Simulation summary

Task: estimate the AM05 result for a substitutional Sn impurity at the Ga site (SnGa) (4-fold site) in YRh2Ga2 [No. 67] (substituted fraction x = 1/12).
Answer: average DOS within approximately ±0.4 eV of the Fermi level 0.509 states/eV per atom

Q: What does MS-PBEl give for Pt2AgSe4 [I41/amd]?
A: The average DOS within approximately ±0.4 eV of the Fermi level is 0.447 states/eV per atom.

Task: estimate the r²SCAN result for a neutral Fe vacancy (site 2 of 4) in Mo3RuFe8 [P3m1] (36-atom cell) (remark: doubtful).
Answer: average DOS within approximately ±0.4 eV of the Fermi level 0.845 states/eV per atom, spin polarization near EF -16.61 %, total spin moment per cell 62.43 Bohr magnetons and maximum site-projected spin moment 2.925 Bohr magnetons

Q: What does r²SCAN give for Ni substituting for Zn in Ti2CoZn [P4/mmm] (1 in 8)?
A: The average DOS within approximately ±0.4 eV of the Fermi level is 0.830 states/eV per atom, the spin polarization near EF is 41.10 %, the total spin moment per cell is 9.79 Bohr magnetons and the maximum site-projected spin moment is 1.494 Bohr magnetons.